Computed values

PET-OMat-S (machine-learned potential) run on orthorhombic GaMg2Pd2 [No. 71] finished: bulk modulus = 81 GPa
MACE-MPA-0 (machine-learned potential) run on Cs2YbBrCl3 [Cmmm] finished: shear modulus (Hill average) = 9.59 GPa, Young's modulus (Hill average) = 23.89 GPa, highest zone-centre vibration of the computed cell = 248.0 cm⁻¹, energy relative to the Immm order = -26.30 meV/atom, Poisson's ratio (Hill average) = 0.246, longitudinal speed of sound in a polycrystal = 2.703 km/s
r2SCAN meta-GGA run on Pt3Cu5 [P4mm] finished: volume = 13 Å³ per atom
HSE06 hybrid DFT run on tetragonal Nb3Si2 [No. 127] finished: formation energy = -0.8 eV per atom